DFT results

When wurtzite GaN is calculated with the study of doping limits (r²SCAN, against HSE06's band edges), the n-type doping limit (E_CBM − E_F) is -1.29 eV and the p-type doping limit relative to the valence band maximum is 0.07 eV.
We ran the study of doping limits (r²SCAN, against HSE06's band edges) on Al4ThC4 (I4, tetragonal) and found that its n-type doping limit (E_CBM − E_F) is -1.25 eV.
We ran the study of doping limits (r²SCAN, against HSE06's band edges) on SnGa4S7 (Pc, monoclinic) and found that its n-type doping limit (E_CBM − E_F) is 0.81 eV and its p-type doping limit relative to the valence band maximum is 0.56 eV.
When BiTlCs2O3 (P2_13, cubic) is calculated with the study of doping limits (r²SCAN, against HSE06's band edges), the n-type doping limit (E_CBM − E_F) is 0.32 eV.
When Sr4As2O (I4/mmm, tetragonal) is calculated with the study of doping limits (r²SCAN+rVV10, against HSE06's band edges), the n-type doping limit (E_CBM − E_F) is -0.46 eV and the p-type doping limit relative to the valence band maximum is -0.21 eV.
We ran the study of doping limits (r²SCAN, against HSE06's band edges) on GaRbSe2 (I4/mcm, tetragonal) and found that its n-type doping limit (E_CBM − E_F) is 1.32 eV.
When SrCaTeSe (Pmmn) is calculated with the study of doping limits (r²SCAN+rVV10, against HSE06's band edges), the n-type doping limit (E_CBM − E_F) is -1.25 eV, the p-type doping limit relative to the valence band maximum is -0.57 eV and the larger of the n-type and p-type doping limits is -0.57 eV.
When AgCd2InS4 (Cm) is calculated with the study of doping limits (r²SCAN+rVV10, against HSE06's band edges), the n-type doping limit (E_CBM − E_F) is 0.28 eV and the p-type doping limit relative to the valence band maximum is 0.44 eV.
When La13Ir3O24 (R-3) is calculated with the study of doping limits (r²SCAN, against HSE06's band edges), the n-type doping limit (E_CBM − E_F) is 2.70 eV.